{"formula": "Σ3 (22-1)/(001)[1-10] asymmetric tilt grain boundary in fluorite CoSi2", "xc": "DFT (r2SCAN)", "remark": "may include another fault beside the boundary; a lower structure may exist", "largest interstitial site radius, taken to the nearest atomic centre rather than the atom's surface [Å]": 2.31}
{"formula": "asymmetric 61.9° grain boundary (1 -5 5)/(-7 -1 1) (Σ17) in CsCl-type ScAl", "xc": "DFT (r2SCAN)", "remark": "a lower structure may exist; may depend on the cell's size", "largest-hole radius (distance to nearest atomic nucleus) [Å]": 2.51}